SnMgO2 (Aem2), sheet, 1 layer
functional: GLLB-SC
hole mass (harmonic mean over directions): 1.291 m_e

hafnium silicate (010) (Cmmm, orthorhombic), 13.0 Å film
functional: SevenNet-0 (machine-learned potential)
surface energy: 1.10 J/m²